First-principles data

alpha-quartz GeO₂ (space group P3₁21, trigonal), P–Y complex (P_Ge–Y_Ge), charge +1, spin 1/2, about C1 symmetry, nucleus: Ge with 4 O at 1.71 to 1.77 Å, 4.04 Å from the atom with the most spin
functional: r2SCAN on HSE06 geometries
remark: a lower, rearranged state exists
nuclear quadrupole coupling constant C_Q of ⁷³Ge: 27.5 MHz
net spin within the atom's Voronoi cell: -0.001 electrons